Formula; Symmetry; Theory; Mean first-shell distance ⟨R⟩ for the In site [angstrom]
In3GaNPAs2; Cm; r²SCAN; 2.227
Ca2ZnIn2; C2/m; r²SCAN; 3.190